DFT results

When TlGaBi2 (space group P4/mmm) is calculated with DFT-PBEsol (remark: doubtful), the average band velocity magnitude at EF is 8.963 10⁵ m/s.